DFT results

Formula, Symmetry, System, Theory, Remark, Isotropic ¹⁷⁷Hf hyperfine coupling a [MHz], Axial ¹⁷⁷Hf hyperfine coupling b (A∥ = a + 2b) [MHz]
HfO₂, "Pca2₁, orthorhombic", "La_{Hf}, charge +1, spin 1, about C1 symmetry, nucleus: Hf with 7 O at 2.02 to 2.30 Å, 5.13 Å from the atom with the most spin, mean of 2 alike", DFT-HSE06, "a lower, rearranged state exists; the defect's images may have set the spin's place; the electron may be partly the host's own; the isotropic part lacks core polarization", -12.6, -0.50